DFT results

ordered PtS0.2Se1.8 (space group P3m1), neutral selenium vacancy (site 2 of 9), 60-atom cell by rVV10 => density of states N(E) averaged over approximately EF ± 0.4 eV 0.299 states/eV per atom